DFT results

formula; space group; system; functional; remark; result
diamond-cubic Ge; -; In–vacancy pair, ground-state structure at each charge state q; hybrid DFT (HSE06); -; "change in formation energy at a hydrostatic volume change of -1.5% (charge -2, Fermi level at the valence band top) -106 meV; change in formation energy at a hydrostatic volume change of +1.5% (charge -2, Fermi level at the valence band top) 91 meV; change in formation energy at -2% biaxial strain in the (001) plane in the most favourable orientation (charge -2, Fermi level at the valence band top) -495 meV; change in formation energy at +2% biaxial strain in the (001) plane in the most favourable orientation (charge -2, Fermi level at the valence band top) -273 meV; change in formation energy at -1% strain under uniaxial stress along [110] in the most favourable orientation (charge -2, Fermi level at the valence band top) -259 meV; change in formation energy at +1% strain under uniaxial stress along [110] in the most favourable orientation (charge -2, Fermi level at the valence band top) -140 meV"
cubic BAs; -; substitutional Si impurity at the B site paired with a substitutional Si impurity at the B site, ground-state structure at each charge state q; hybrid DFT (HSE06); not checked against measurements; "change in formation energy at a hydrostatic volume change of -1.5% (charge 0) 354 meV; change in formation energy at a hydrostatic volume change of +1.5% (charge 0) -345 meV; change in formation energy at -2% biaxial strain in the (001) plane in the most favourable orientation (charge 0) 535 meV; change in formation energy at +2% biaxial strain in the (001) plane in the most favourable orientation (charge 0) -792 meV; change in formation energy at -1% strain under uniaxial stress along [110] in the most favourable orientation (charge 0) 73 meV; change in formation energy at +1% strain under uniaxial stress along [110] in the most favourable orientation (charge 0) -203 meV"
CuAu-I ordered InGaAs2; P-4m2; Sn on In's site next to a vacancy of Ga, an ordered alloy, in its lowest form at each charge; hybrid DFT (HSE06); not checked against measurements; "change in formation energy at a hydrostatic volume change of -1.5% (charge -2, Fermi level at the valence band top) -100 meV; change in formation energy at a hydrostatic volume change of +1.5% (charge -2, Fermi level at the valence band top) 81 meV; change in formation energy at -2% biaxial strain in the (001) plane (charge -2, Fermi level at the valence band top) -249 meV; change in formation energy at +2% biaxial strain in the (001) plane (charge -2, Fermi level at the valence band top) 71 meV; change in formation energy at -1% strain under uniaxial stress along [100] of the tetragonal cell in the most favourable orientation (charge -2, Fermi level at the valence band top) -132 meV; change in formation energy at +1% strain under uniaxial stress along [100] of the tetragonal cell in the most favourable orientation (charge -2, Fermi level at the valence band top) -31 meV"
baddeleyite-type HfO2; -; substitutional La impurity at the Hf site paired with a substitutional Ta impurity at the Hf site, ground-state structure at each charge state q; hybrid DFT (HSE06); not checked against measurements; "change in formation energy at a hydrostatic volume change of -1.5% (charge 0) 188 meV; change in formation energy at a hydrostatic volume change of +1.5% (charge 0) -207 meV; change in formation energy at -2% biaxial strain in the (001) plane (charge 0) 318 meV; change in formation energy at +2% biaxial strain in the (001) plane (charge 0) -377 meV; change in formation energy at -1% strain under uniaxial stress along [100] (charge 0) 61 meV; change in formation energy at +1% strain under uniaxial stress along [100] (charge 0) -70 meV"
monoclinic ZrO2; -; substitutional Nb impurity at the Zr site paired with a substitutional Y impurity at the Zr site, ground-state structure at each charge state q; hybrid DFT (HSE06); "the supercell may bias an open shell's anisotropy; not checked against measurements"; "change in formation energy at a hydrostatic volume change of -1.5% (charge -1, Fermi level at the valence band top) 83 meV; change in formation energy at a hydrostatic volume change of +1.5% (charge -1, Fermi level at the valence band top) -70 meV; change in formation energy at -2% biaxial strain in the (001) plane (charge -1, Fermi level at the valence band top) 237 meV; change in formation energy at +2% biaxial strain in the (001) plane (charge -1, Fermi level at the valence band top) -203 meV; change in formation energy at -1% strain under uniaxial stress along [100] (charge -1, Fermi level at the valence band top) 60 meV; change in formation energy at +1% strain under uniaxial stress along [100] (charge -1, Fermi level at the valence band top) -62 meV"
CaF2; Fm-3m; La on Ca's site next to La on Ca's site, in its lowest form at each charge; hybrid DFT (HSE06); "the pair may not be bound; not checked against measurements"; "change in formation energy at a hydrostatic volume change of -1.5% (charge +2, Fermi level at the valence band top) 184 meV; change in formation energy at a hydrostatic volume change of +1.5% (charge +2, Fermi level at the valence band top) -175 meV; change in formation energy at -2% biaxial strain in the (001) plane in the most favourable orientation (charge +2, Fermi level at the valence band top) 495 meV; change in formation energy at +2% biaxial strain in the (001) plane in the most favourable orientation (charge +2, Fermi level at the valence band top) -117 meV; change in formation energy at -1% strain under uniaxial stress along [110] in the most favourable orientation (charge +2, Fermi level at the valence band top) 62 meV; change in formation energy at +1% strain under uniaxial stress along [110] in the most favourable orientation (charge +2, Fermi level at the valence band top) -17 meV"
α-Al2O3; R-3c; Cl on O's site next to Hf on Al's site, in its lowest form at each charge; hybrid DFT (HSE06); "the supercell may bias an open shell's anisotropy; not checked against measurements"; "change in formation energy at a hydrostatic volume change of -1.5% (charge +1, Fermi level at the valence band top) 537 meV; change in formation energy at a hydrostatic volume change of +1.5% (charge +1, Fermi level at the valence band top) -523 meV; change in formation energy at -2% biaxial strain in the (001) plane (charge +1, Fermi level at the valence band top) 1284 meV; change in formation energy at +2% biaxial strain in the (001) plane (charge +1, Fermi level at the valence band top) -1032 meV; change in formation energy at -1% strain under uniaxial stress along [100] in the most favourable orientation (charge +1, Fermi level at the valence band top) 201 meV; change in formation energy at +1% strain under uniaxial stress along [100] in the most favourable orientation (charge +1, Fermi level at the valence band top) -210 meV"
alpha-GaN; -; substitutional Zn impurity at the Ga site paired with a substitutional Zn impurity at the Ga site, ground-state structure at each charge state q; hybrid DFT (HSE06); not checked against measurements; "change in formation energy at a hydrostatic volume change of -1.5% (charge 0) 61 meV; change in formation energy at a hydrostatic volume change of +1.5% (charge 0) -64 meV; change in formation energy at -2% biaxial strain in the (001) plane (charge 0) -47 meV; change in formation energy at -1% strain under uniaxial stress along [100] in the most favourable orientation (charge 0) -10 meV; change in formation energy at +1% strain under uniaxial stress along [100] in the most favourable orientation (charge 0) -8 meV"
wurtzite ZnO; P63mc, hexagonal; substitutional Cu impurity at the Zn site paired with a substitutional Ga impurity at the Zn site, ground-state structure at each charge state q; hybrid DFT (HSE06); not checked against measurements; "change in formation energy at a hydrostatic volume change of -1.5% (charge +1, Fermi level at the valence band top) 9 meV; change in formation energy at a hydrostatic volume change of +1.5% (charge +1, Fermi level at the valence band top) -10 meV; change in formation energy at -2% biaxial strain in the (001) plane (charge +1, Fermi level at the valence band top) 95 meV; change in formation energy at +2% biaxial strain in the (001) plane (charge +1, Fermi level at the valence band top) -100 meV; change in formation energy at -1% strain under uniaxial stress along [100] in the most favourable orientation (charge +1, Fermi level at the valence band top) 23 meV; change in formation energy at +1% strain under uniaxial stress along [100] in the most favourable orientation (charge +1, Fermi level at the valence band top) -9 meV"
HfZrO4; Pc; Al on Zr's site next to Ti on Hf's site, an ordered alloy, in its lowest form at each charge; hybrid DFT (HSE06); not checked against measurements; "change in formation energy at a hydrostatic volume change of -1.5% (charge -1, Fermi level at the valence band top) -108 meV; change in formation energy at a hydrostatic volume change of +1.5% (charge -1, Fermi level at the valence band top) 73 meV; change in formation energy at -2% biaxial strain in the (001) plane (charge -1, Fermi level at the valence band top) -319 meV; change in formation energy at +2% biaxial strain in the (001) plane (charge -1, Fermi level at the valence band top) 38 meV; change in formation energy at -1% strain under uniaxial stress along [100] (charge -1, Fermi level at the valence band top) 18 meV; change in formation energy at +1% strain under uniaxial stress along [100] (charge -1, Fermi level at the valence band top) -51 meV"
wurtzite AlN; P63mc, hexagonal; substitutional S impurity at the N site paired with a substitutional S impurity at the N site, ground-state structure at each charge state q; hybrid DFT (HSE06); not checked against measurements; "change in formation energy at a hydrostatic volume change of -1.5% (charge -1, Fermi level at the valence band top) 634 meV; change in formation energy at a hydrostatic volume change of +1.5% (charge -1, Fermi level at the valence band top) -624 meV; change in formation energy at -2% biaxial strain in the (001) plane (charge -1, Fermi level at the valence band top) 1204 meV; change in formation energy at +2% biaxial strain in the (001) plane (charge -1, Fermi level at the valence band top) -1288 meV; change in formation energy at -1% strain under uniaxial stress along [100] in the most favourable orientation (charge -1, Fermi level at the valence band top) 188 meV; change in formation energy at +1% strain under uniaxial stress along [100] in the most favourable orientation (charge -1, Fermi level at the valence band top) -244 meV"
4H-SiC; -; substitutional B impurity at the C site paired with a substitutional Cl impurity at the C site, ground-state structure at each charge state q; hybrid DFT (HSE06); not checked against measurements; "change in formation energy at a hydrostatic volume change of -1.5% (charge +1, Fermi level at the valence band top) 347 meV; change in formation energy at a hydrostatic volume change of +1.5% (charge +1, Fermi level at the valence band top) -343 meV; change in formation energy at -2% biaxial strain in the (001) plane (charge +1, Fermi level at the valence band top) 892 meV; change in formation energy at +2% biaxial strain in the (001) plane (charge +1, Fermi level at the valence band top) -737 meV; change in formation energy at -1% strain under uniaxial stress along [100] in the most favourable orientation (charge +1, Fermi level at the valence band top) 224 meV; change in formation energy at +1% strain under uniaxial stress along [100] in the most favourable orientation (charge +1, Fermi level at the valence band top) -132 meV"
Si-I; -; substitutional Bi impurity paired with a substitutional Ga impurity, ground-state structure at each charge state q; hybrid DFT (HSE06); -; "change in formation energy at a hydrostatic volume change of -1.5% (charge 0) 166 meV; change in formation energy at a hydrostatic volume change of +1.5% (charge 0) -163 meV; change in formation energy at -2% biaxial strain in the (001) plane in the most favourable orientation (charge 0) 274 meV; change in formation energy at +2% biaxial strain in the (001) plane in the most favourable orientation (charge 0) -278 meV; change in formation energy at -1% strain under uniaxial stress along [110] in the most favourable orientation (charge 0) 62 meV; change in formation energy at +1% strain under uniaxial stress along [110] in the most favourable orientation (charge 0) -66 meV"
N2 O1 Si2; Cmc21, orthorhombic; substitutional P impurity at the Si site paired with a substitutional P impurity at the Si site, ground-state structure at each charge state q; hybrid DFT (HSE06); "the pair may not be bound; not checked against measurements"; "change in formation energy at a hydrostatic volume change of -1.5% (charge +2, Fermi level at the valence band top) -204 meV; change in formation energy at a hydrostatic volume change of +1.5% (charge +2, Fermi level at the valence band top) 191 meV; change in formation energy at -2% biaxial strain in the (001) plane (charge +2, Fermi level at the valence band top) -515 meV; change in formation energy at +2% biaxial strain in the (001) plane (charge +2, Fermi level at the valence band top) 415 meV; change in formation energy at -1% strain under uniaxial stress along [100] (charge +2, Fermi level at the valence band top) -110 meV; change in formation energy at +1% strain under uniaxial stress along [100] (charge +2, Fermi level at the valence band top) 112 meV"
beta-Ga2O3; C2/m, monoclinic; substitutional Zn impurity at the Ga site paired with a Ga self-interstitial, ground-state structure at each charge state q; hybrid DFT (HSE06); not checked against measurements; "change in formation energy at a hydrostatic volume change of -1.5% (charge +2, Fermi level at the valence band top) 264 meV; change in formation energy at a hydrostatic volume change of +1.5% (charge +2, Fermi level at the valence band top) -256 meV; change in formation energy at -2% biaxial strain in the (001) plane (charge +2, Fermi level at the valence band top) 308 meV; change in formation energy at +2% biaxial strain in the (001) plane (charge +2, Fermi level at the valence band top) -223 meV; change in formation energy at -1% strain under uniaxial stress along [100] (charge +2, Fermi level at the valence band top) 107 meV; change in formation energy at +1% strain under uniaxial stress along [100] (charge +2, Fermi level at the valence band top) -109 meV"
bixbyite In2O3; -; substitutional C impurity at the O site paired with a substitutional Zn impurity at the In site, ground-state structure at each charge state q; hybrid DFT (HSE06); not checked against measurements; "change in formation energy at a hydrostatic volume change of -1.5% (charge +3, Fermi level at the valence band top) 195 meV; change in formation energy at a hydrostatic volume change of +1.5% (charge +3, Fermi level at the valence band top) -205 meV; change in formation energy at -2% biaxial strain in the (001) plane in the most favourable orientation (charge +3, Fermi level at the valence band top) 122 meV; change in formation energy at +2% biaxial strain in the (001) plane in the most favourable orientation (charge +3, Fermi level at the valence band top) -342 meV; change in formation energy at -1% strain under uniaxial stress along [110] in the most favourable orientation (charge +3, Fermi level at the valence band top) 5 meV; change in formation energy at +1% strain under uniaxial stress along [110] in the most favourable orientation (charge +3, Fermi level at the valence band top) -90 meV"
alpha-quartz SiO2; P3221; Al on Si's site next to N on O's site, in its lowest form at each charge; hybrid DFT (HSE06); "the pair may not be bound; the supercell may bias an open shell's anisotropy; not checked against measurements"; "change in formation energy at a hydrostatic volume change of -1.5% (charge -1, Fermi level at the valence band top) 40 meV; change in formation energy at a hydrostatic volume change of +1.5% (charge -1, Fermi level at the valence band top) -41 meV; change in formation energy at -2% biaxial strain in the (001) plane (charge -1, Fermi level at the valence band top) 115 meV; change in formation energy at +2% biaxial strain in the (001) plane (charge -1, Fermi level at the valence band top) -130 meV; change in formation energy at -1% strain under uniaxial stress along [100] in the most favourable orientation (charge -1, Fermi level at the valence band top) 11 meV; change in formation energy at +1% strain under uniaxial stress along [100] in the most favourable orientation (charge -1, Fermi level at the valence band top) -56 meV"
cubic GaP; -; substitutional Cd impurity at the Ga site paired with a substitutional Cd impurity at the Ga site, ground-state structure at each charge state q; hybrid DFT (HSE06); "the pair may not be bound; not checked against measurements"; "change in formation energy at a hydrostatic volume change of -1.5% (charge -2, Fermi level at the valence band top) 155 meV; change in formation energy at a hydrostatic volume change of +1.5% (charge -2, Fermi level at the valence band top) -153 meV; change in formation energy at -2% biaxial strain in the (001) plane in the most favourable orientation (charge -2, Fermi level at the valence band top) 37 meV; change in formation energy at +2% biaxial strain in the (001) plane in the most favourable orientation (charge -2, Fermi level at the valence band top) -531 meV; change in formation energy at -1% strain under uniaxial stress along [110] in the most favourable orientation (charge -2, Fermi level at the valence band top) -74 meV; change in formation energy at +1% strain under uniaxial stress along [110] in the most favourable orientation (charge -2, Fermi level at the valence band top) -129 meV"
c-BN; -; substitutional C impurity at the B site paired with a substitutional O impurity at the N site, ground-state structure at each charge state q; hybrid DFT (HSE06); not checked against measurements; "change in formation energy at a hydrostatic volume change of -1.5% (charge +1, Fermi level at the valence band top) 45 meV; change in formation energy at a hydrostatic volume change of +1.5% (charge +1, Fermi level at the valence band top) -46 meV; change in formation energy at -2% biaxial strain in the (001) plane in the most favourable orientation (charge +1, Fermi level at the valence band top) 185 meV; change in formation energy at +2% biaxial strain in the (001) plane in the most favourable orientation (charge +1, Fermi level at the valence band top) 74 meV; change in formation energy at -1% strain under uniaxial stress along [110] in the most favourable orientation (charge +1, Fermi level at the valence band top) -3 meV; change in formation energy at +1% strain under uniaxial stress along [110] in the most favourable orientation (charge +1, Fermi level at the valence band top) -58 meV"
rutile SnO2; P42/mnm; Nb on Sn's site, in its lowest form at each charge; hybrid DFT (HSE06); not checked against measurements; "change in formation energy at a hydrostatic volume change of -1.5% (charge +1, Fermi level at the valence band top) -48 meV; change in formation energy at a hydrostatic volume change of +1.5% (charge +1, Fermi level at the valence band top) 47 meV; change in formation energy at -2% biaxial strain in the (001) plane (charge +1, Fermi level at the valence band top) -73 meV; change in formation energy at +2% biaxial strain in the (001) plane (charge +1, Fermi level at the valence band top) 48 meV; change in formation energy at -1% strain under uniaxial stress along [100] (charge +1, Fermi level at the valence band top) -9 meV; change in formation energy at +1% strain under uniaxial stress along [100] (charge +1, Fermi level at the valence band top) 4 meV"
rhombohedral LaAlO3; -; substitutional Hf impurity at the Al site paired with H at an interstitial site, ground-state structure at each charge state q; hybrid DFT (HSE06); "rough, as the host's stress is far from linear; the supercell may bias an open shell's anisotropy; not checked against measurements"; "change in formation energy at a hydrostatic volume change of -1.5% (charge +1, Fermi level at the valence band top) 380 meV; change in formation energy at a hydrostatic volume change of +1.5% (charge +1, Fermi level at the valence band top) -364 meV; change in formation energy at +2% biaxial strain in the (001) plane (charge +1, Fermi level at the valence band top) -695 meV; change in formation energy at -1% strain under uniaxial stress along [100] in the most favourable orientation (charge +1, Fermi level at the valence band top) 121 meV"
cubic Sc2O3; Ia-3, cubic; substitutional N impurity at the O site paired with a substitutional Zr impurity at the Sc site, ground-state structure at each charge state q; hybrid DFT (HSE06); "the supercell may bias an open shell's anisotropy; not checked against measurements"; "change in formation energy at a hydrostatic volume change of -1.5% (charge +1, Fermi level at the valence band top) 72 meV; change in formation energy at a hydrostatic volume change of +1.5% (charge +1, Fermi level at the valence band top) -69 meV; change in formation energy at -2% biaxial strain in the (001) plane in the most favourable orientation (charge +1, Fermi level at the valence band top) 113 meV; change in formation energy at +2% biaxial strain in the (001) plane in the most favourable orientation (charge +1, Fermi level at the valence band top) -50 meV; change in formation energy at -1% strain under uniaxial stress along [110] in the most favourable orientation (charge +1, Fermi level at the valence band top) 25 meV; change in formation energy at +1% strain under uniaxial stress along [110] in the most favourable orientation (charge +1, Fermi level at the valence band top) -16 meV"
bixbyite Y2O3; -; substitutional Ca impurity at the Y site paired with H at an interstitial site, ground-state structure at each charge state q; hybrid DFT (HSE06); "the supercell may bias an open shell's anisotropy; not checked against measurements"; "change in formation energy at a hydrostatic volume change of -1.5% (charge +1, Fermi level at the valence band top) 84 meV; change in formation energy at a hydrostatic volume change of +1.5% (charge +1, Fermi level at the valence band top) -88 meV; change in formation energy at -2% biaxial strain in the (001) plane in the most favourable orientation (charge +1, Fermi level at the valence band top) -57 meV; change in formation energy at +2% biaxial strain in the (001) plane in the most favourable orientation (charge +1, Fermi level at the valence band top) -156 meV; change in formation energy at -1% strain under uniaxial stress along [110] in the most favourable orientation (charge +1, Fermi level at the valence band top) -8 meV; change in formation energy at +1% strain under uniaxial stress along [110] in the most favourable orientation (charge +1, Fermi level at the valence band top) -45 meV"
zinc blende ZnS; -; substitutional vanadium impurity at the Zn site, ground-state structure at each charge state q; hybrid DFT (HSE06); not checked against measurements; "change in formation energy at a hydrostatic volume change of -1.5% (charge +1, Fermi level at the valence band top) 36 meV; change in formation energy at a hydrostatic volume change of +1.5% (charge +1, Fermi level at the valence band top) -36 meV; change in formation energy at -2% biaxial strain in the (001) plane in the most favourable orientation (charge +1, Fermi level at the valence band top) 93 meV; change in formation energy at +2% biaxial strain in the (001) plane in the most favourable orientation (charge +1, Fermi level at the valence band top) 53 meV; change in formation energy at -1% strain under uniaxial stress along [110] in the most favourable orientation (charge +1, Fermi level at the valence band top) 51 meV; change in formation energy at +1% strain under uniaxial stress along [110] in the most favourable orientation (charge +1, Fermi level at the valence band top) 15 meV"